Simulation summary

Formula	Theory	Remark	E_ad (negative = bound) [eV]	Formation energy (gas-phase reference states: HF, SiH₄, HCl, H₂) [eV]
SiCl₃F on the Mo/Si-terminated (110) surface of tetragonal MoSi₂	optB88-vdW//rev-vdW-DF2	the same calculation in rev-vdW-DF2 missed its lab check	-1.81	-5.58